DFT results

Crystal; Case; Method; Remark; C_Q(¹⁷O) [MHz]
amorphous InGaZnO4; "O atom (bonded to 1 In, 2 Ga and 1 Zn; 2.64 Å from the defect) at interstitial H (charge -1; as H on metal; nearest metals Ga at 1.7 Å, Zn at 1.8 Å, Ga at 2.9 Å, Zn at 2.9 Å and Ga at 3.2 Å)"; LAK on r²SCAN geometries; "such values missed their lab check; a learned potential made the glass; usually not the lowest form at this charge"; -2.84